Cs4KRb3Cd8Sb4As4 (P1) was studied in MACE-MPA-0 (machine-learned potential), where its enthalpy of mixing ΔH_mix from the P1 end members CsRbCd2SbAs and CsKCd2SbAs equals 0.107 meV atom⁻¹.